Crystal  Case  Theory  Remark  log10 of the uptake rate on oxidised Mo over that on Si$_3$N$_4$ at 150 °C
amorphous MoO3 with 4.1 OH per nm² (a model of molybdenum's native oxide) versus amorphous Si3N4 with 4.3 NH2 and 4.3 NH per nm²  initial uptake of bis(acetylacetonato)dioxomolybdenum with no inhibitor, precursor at 10 Pa  transition-state theory on optB88-vdW//r2SCAN+rVV10 (no better than guessing on published processes)  r2SCAN+rVV10 missed its lab check on sticking probabilities; first steps on ideal surfaces, not a film's selectivity; one patch of a glass that a learned potential made; the slab has a lower form; this approach missed its lab check on selectivity; uptake on Si3N4 may be too low; uptake on oxidised Mo is rough  0.1